## clean Si(001)-2x1, As top layer, reaction Ge (adatom) + As (top layer) → Ge (top layer) + As (adatom) (incorporation of an adatom), 2.36 nm² surface cell
r²SCAN+rVV10 results
remark: includes a rearrangement of the surface
⟨r⟩ of the Ge–host bonds with Ge embedded in the topmost layer: 2.45 Å

## clean Si(001)-2×1, strained by −1.5% in its plane, reaction Ge (adatom) + Si (top layer) → Ge (top layer) + Si (adatom) (incorporation of an adatom), 2.29 nm² cell
r²SCAN+rVV10 results
mean Ge–host bond length (Ge as an adatom): 2.47 Å
⟨r⟩ of the Ge–host bonds with Ge embedded in the topmost layer: 2.45 Å